{"compound": "HIOSr", "space_group": "No. 186", "method": "r2SCAN+D3(BJ)", "remark": "without LO-TO splitting", "highest zone-center phonon [cm⁻¹]": 3715}